compound, space group, system, functional, remark, result
Pb3S2Te, P-3m1, P-3m1 order with 33% unlike pairs, HSE06 hybrid DFT, -, theoretical band gap 0.95 eV
ordered In0.2Ga0.8As0.8Sb0.2, Cm, -, r2SCAN meta-GGA, -, "unit-cell edge length a 13.73 Å; lattice parameter b 4.137 Å; lattice parameter c 10.14 Å; crystal density 5.407 g/cm^3; average nearest-neighbor distance 2.488 Å; ∠(a, c) of the conventional cell 119.6 deg"
MnCr2SiSe6, R3, +2% biaxial strain in the (0001) plane, r2SCAN meta-GGA, -, magnetic moment 1.10 μB/atom
ScRhPtSn, I-4m2, +4.5% biaxial strain in the (110) plane, WC, -, electronic density of states near the Fermi level (within about 0.2 eV) 0.549 states/eV per atom; ⟨v_F⟩ 2.626 10⁵ m/s
ZrNbV2N4, P4/mmm, -, PET-OMat-S (machine-learned potential), without LO-TO splitting, top zone-centre optical mode 615 cm-1
C13H6F3I2N, P2_12_12_1, at 4 GPa, HSE06+D3, -, theoretical minimum vertical band gap 2.705 eV; hole effective mass (harmonic mean over directions) 1.231 m0
LaY2B6, R-3m, +2% biaxial strain in the (0001) plane, r2SCAN meta-GGA, -, out-of-plane strain ε_⊥ for the (0001) orientation -1.429 %
FeCu3C6N6, P-31m, -, DFT (PBEsol), doubtful, crystal density 2.676 g/cm^3; unit-cell edge length a 6.397 Å; lattice parameter c 7.047 Å
Zr2TaC2, C2/c, -, BEEF-vdW, -, electronic density of states near the Fermi level (within about 0.2 eV) 0.405 states/eV per atom
KCuSe, P4/nmm, -, DFT (PBEsol), doubtful: the gap is so narrow that the bands may be inverted, hole effective mass (harmonic mean over directions) 0.228 m0
MnFeAu4Pd3, P-1, P-1 order with 100% unlike pairs, PET-OMat-S (machine-learned potential), -, polycrystalline shear modulus in the Voigt-Reuss-Hill approximation 39.72 GPa; VRH-averaged elastic modulus E 108.7 GPa; max. Γ phonon freq. (computed cell) 187.1 cm-1; E − E(Cm ordering) -0.251 meV atom⁻¹; Poisson's ratio (Hill) 0.368; polycrystalline longitudinal sound velocity 3.686 km s⁻¹
YGa, Cmcm, "+2% uniaxial strain along [100], other dimensions held", DFT (PBEsol), -, electronic density of states near the Fermi level (within about 0.2 eV) 0.834 states/eV per atom; ⟨v_F⟩ 3.013 10⁵ m/s; E_strain 3.137 meV atom⁻¹; σ_uniaxial (tensile > 0) 2.178 GPa